Ir₇Al (I4/mmm) by DFT-r2SCAN => D(E) averaged from about 0.2 eV below to about 0.2 eV above E_F 0.739 states/eV per atom
MgAgZn₂S₄ (Ama2) by DFT-r2SCAN => D(E) averaged from about 0.4 eV below to about 0.4 eV above E_F 0.384 states/eV per atom, G_VRH 17.83 GPa, E_Hill 49.21 GPa, Poisson's ratio (Voigt–Reuss–Hill average) 0.380, v_L (polycrystal) 4.892 km s⁻¹, transverse elastic wave velocity in the polycrystal 2.154 km s⁻¹
MnFeZrGe₂ (I4̄m2), +1% (110) biaxial strain by DFT-r2SCAN => total magnetic moment per atom 1.03 μ_B/atom
LaAu₄Ge₃ (P4/mmm) by BLYP => D(E) averaged from about 0.2 eV below to about 0.2 eV above E_F 0.414 states/eV per atom
SbSnPS₆ (R3) by LAK => electron effective mass m* 0.40 m_0
ScAg₂O₄ (I4₁/a), uniaxial strain ε = +1.5% along [001] by PET-MAD-S 1.6 (machine-learned potential) => V/N 11.6 Å³ per atom
Pb₂Zn₃SeTe₄ (Immm) by DFT-PBEsol => formation energy per atom -0.21 eV/atom
Cu₂CdPbSeS₃ (P1) by SevenNet-l3i5 (machine-learned potential) => lowest zone-centre optic mode frequency (negative when imaginary) 52.47 cm-1
hcp Ta by DFT-r2SCAN => ρ_calc 16.25 g cm⁻³, avg. NN distance r_NN 2.891 Å, a 2.891 Å, lattice constant c 5.109 Å, shortest Ta–X distance (X any atom) 2.891 Å [expt.: Ta (Im-3m): density = 16.6 g/cm³ (bulk)]
InAlBi2 (Cm) by DFT-r2SCAN (remark: doubtful: it includes the strain energy of another functional's geometry) => energy relative to the I4̄2d ordering 13.55 meV/atom
Hf4Si2CN (P-3m1) by optB88-vdW => V/N 15.3 Å³ per atom
K2MnF4 (I4/mmm) by r²SCAN0 => total magnetic moment per atom 0.71 μ_B/atom